DFT results

LDA gives rhombohedral AuCu$_3$Ir$_4$Ba$_8$ (space group #160) (remark: doubtful: it includes the strain energy of another functional's geometry) a formation enthalpy of -0.02 eV/atom.
PET-OMat-S (machine-learned potential) gives orthorhombic In$_2$NiY (space group #63) a formation enthalpy of -0.46 eV/atom.
r2SCAN gives hexagonal GaYO$_3$ (space group #185) a formation enthalpy of -3.00 eV/atom.
r2SCAN predicts that InGaSeS (space group Ima2) has a formation enthalpy of -0.62 eV/atom.